Calculated properties

RbCsNa2SeS (space group Imm2) by HSE06 => lowest optical phonon at the zone centre (negative if imaginary) 44.29 cm⁻¹
ScAlN2 (space group P2/m) by PET-OMAD-S (machine-learned potential) => shear modulus (Hill average) 155.4 GPa, Young's modulus (Hill average) 377.4 GPa, Poisson's ratio (Hill average) 0.214, longitudinal speed of sound in a polycrystal 10.04 km/s, transverse speed of sound in a polycrystal 6.055 km/s, elastic Debye temperature 931.8 K
Zr2RhP (space group Amm2) by HSE06 => volume 17.5 Å³ per atom
Sc2AgGa (space group P4/mmm) by PET-OMAD-S (machine-learned potential) => elastic constant C44 58.70 GPa, Poisson's ratio (Hill average) 0.320, longitudinal speed of sound in a polycrystal 4.685 km/s, transverse speed of sound in a polycrystal 2.410 km/s, elastic Debye temperature 302.0 K
AuAgCu2 (space group P4/mmm) by HSE06 => density of states within about 0.2 eV of the Fermi level 0.222 states/eV per atom, mean Fermi velocity 10.17 10⁵ m/s, shear modulus (Hill average) 31.50 GPa, Young's modulus (Hill average) 86.94 GPa, elastic constant C11 161.4 GPa, elastic constant C12 86.98 GPa
CdIn2S4 (space group I-42m), on the lattice of CdIn2Se4 by r2SCAN => static dielectric constant 9.3 [observed: unstrained CdIn2S4 (Fd-3m): static permittivity = 17]
ε-tetramanganese nitride, at 3 GPa by r2SCAN => density of states within about 0.2 eV of the Fermi level 0.871 states/eV per atom, spin polarisation near the Fermi level -52.45 %, largest spin moment on one atom 3.941 μB [observed: Mn4N (Pm-3m) at ambient pressure: ordered moment = 3.9 μB (for Mn, corner Mn site)]
strontium zincate (space group R-3m) by HSE06 => formation energy -2.06 eV per atom
Mg5S4Se (space group I4/mmm) by PET-OMAD-S (machine-learned potential) => elastic constant C44 48.98 GPa, Poisson's ratio (Hill average) 0.216, longitudinal speed of sound in a polycrystal 6.707 km/s, transverse speed of sound in a polycrystal 4.038 km/s, elastic Debye temperature 507.5 K
Fe5Pt (space group Cmmm) by HSE06 => density of states within about 0.2 eV of the Fermi level 0.330 states/eV per atom, spin polarisation near the Fermi level -36.25 %, largest spin moment on one atom 3.248 μB
Sr5TeSe4 (space group I4/mmm), at 1 GPa by HSE06 => calculated smallest direct gap 2.706 eV
Rh2Cl2I3Br (space group P1) by HSE06+D3 => density 5.244 g/cm³, mean distance to the nearest neighbour 2.474 Å, lattice constant a 6.351 Å, lattice constant b 6.450 Å, lattice constant c 6.767 Å, mean distance from I to its 2 nearest neighbours 2.623 Å